[HSE06 at r2SCAN's lattice] HfZrO4 in Pc, F on O's site next to interstitial H, polar orthorhombic phase, Hf and Zr in alternate (001) planes, charge 0, at a 3-fold site of O, C1 symmetry: bond length r(H–Hf) at the defect centre (96-site cell, one-point Brillouin-zone sampling) = 1.973 Å, bond length r(F–H) at the defect centre (96-site cell, one-point Brillouin-zone sampling) = 2.055 Å
[HSE06 at r2SCAN's lattice] hafnon (HfO₄Si), defect pair of an O monovacancy and H at an interstitial site (V_O–Hᵢ), defect charge -1, C1 point symmetry: length of the shortest H–Hf bond at the defect center = 1.907 Å